Compound, System, Functional, Remark, Result
"SiCO glass without hydrogen (carbon content 9 at.%, represented by Si42C10O64)", "one CO molecule, at one cell's bottleneck, in a ring of 7 Si and 7 O atoms, centred 2.31 Å from the nearest atom of the undisturbed glass, closest contact C to O 2.52 Å", r2SCAN+rVV10, "not checked against measurements; the glass is a bond-switching model; for the intact gas, which may also react with the glass", "bottleneck energy of the easiest permeation path through the glass, relative to the permeant in vacuum 0.65 eV; bottleneck energy of the easiest diffusion path through the glass, relative to the most stable site 1.00 eV; ΔE_ZPE for the barrier to permeation 0.06 eV"
clean (110) surface of molybdenum, "reaction Mo(NMe2)4 → C8H23MoN4* + H* (by C-H scission; Mo(NMe2)4 = tetrakis(dimethylamido)molybdenum) at a full inhibitor layer of bis(dimethylamino)dimethylsilane (bound by SiMe2(NMe2)2 → SiC6H17N2* + ½ H2; 2.0 per nm²), 1.54 nm² cell", r2SCAN+rVV10, "the inhibitors move aside, over an unknown barrier", Bader charge on the reacting Mo atom in the transition state 0.15 e; Bader charge on the reacting C atom in the transition state 0.37 e; Bader charge on the reacting H atom in the transition state -0.32 e